First-principles data

| Compound | Space group | Functional | B0 [GPa] |
|---|---|---|---|
| LiSr4GdAg6(AsO4)6 | P-1 | r2SCAN | 73 |
| TiCrIn5 | Cmmm | r2SCAN | 68 |
| PdSb18Te9 | P2/m, monoclinic | r2SCAN+rVV10 | 37 |
| Sc2RhAu2 | I4/mmm, tetragonal | r2SCAN | 137 |
| CoRh2Cd | Fm-3m, cubic | r2SCAN | 183 |
| MgNi2Au13CdIn | P3, trigonal | r2SCAN | 139 |
| Sr5Ni8Co10O36 | P-1, triclinic | r2SCAN+U | 105 |
| Ag2ZnBe3Al2Te8 | P1, triclinic | r2SCAN+rVV10 | 54 |
| AlGeAsO6 | P42nm | r2SCAN | 246 |
| GdPd15Se31Cl | P1, triclinic | r2SCAN+rVV10 | 41 |
| Ta4Fe3 | P6/mmm, hexagonal | r2SCAN | 199 |
| RbBaHf6N9 | Imm2, orthorhombic | r2SCAN | 162 |
| Ba5Ru4O15 | R-3m, rhombohedral | r2SCAN | 77 |
| Ag3Zn4F12 | Im-3, cubic | r2SCAN | 101 |
| Zn8In3Ga5O20 | P6_3/mmc, hexagonal | r2SCAN | 175 |
| Ca3CuGa2P3S | R-3m, rhombohedral | r2SCAN | 71 |
| Ga4GeAs3 | P-43m, cubic | r2SCAN | 68 |
| Sr3BeO4 | R-3c | r2SCAN+rVV10 | 98 |
| Zr2N2Te | Pnma | r2SCAN+rVV10 | 106 |
| γ′-NbCo3 | - | r2SCAN | 236 |
| MnAg3Sn4 | P-3m1, trigonal | r2SCAN | 67 |
| Ni3Ga2Ge | P-6m2, hexagonal | r2SCAN | 152 |
| Ra2Ba2O(O2)3 | P4/nmm, tetragonal | r2SCAN+rVV10 | 76 |
| Y6ZrTe8 | P-1, triclinic | r2SCAN | 52 |